{"compound": "zinc-blende GaSb", "space_group": "F-43m", "method": "vdW-DF2", "volume per atom [A^3/atom]": 33.0}
{"compound": "rhombohedral Zn₃Hg₄Se₂Te₅", "space_group": "R3m", "method": "r²SCAN+SOC", "volume per atom [A^3/atom]": 30.6}
{"compound": "NiSn4", "space_group": "I4/mmm", "system": "+2.4% biaxial strain in the (001) plane", "method": "DFT-HSE06", "volume per atom [A^3/atom]": 24.5}
{"compound": "triclinic Sn₃STe₃Se₂", "space_group": "P1", "method": "DFT (LDA)", "volume per atom [A^3/atom]": 26.6}
{"compound": "tetragonal Nb₂MoCN₂", "space_group": "I4/mmm", "method": "DFT-PBEsol", "volume per atom [A^3/atom]": 10.5}
{"compound": "rhombohedral ZnCs₄P₂", "space_group": "R3̄m", "system": "-0.8% biaxial strain in the (0001) plane", "method": "DFT-PBEsol", "volume per atom [A^3/atom]": 40.4}
{"compound": "trigonal ordered GaP₀.₅As₀.₅", "space_group": "P3m1", "system": "-1% biaxial strain in the (0001) plane", "method": "WC", "volume per atom [A^3/atom]": 21.4}
{"compound": "rhombohedral InCsCl₃", "space_group": "R3̄", "method": "DFT-r2SCAN", "volume per atom [A^3/atom]": 33.4}